Computed values

Cs4TlCl5 (I4), +2.4% uniaxial strain along [100], other dimensions held
functional: GGA-PBEsol
remark: without LO-TO splitting
highest zone-center phonon: 122 cm⁻¹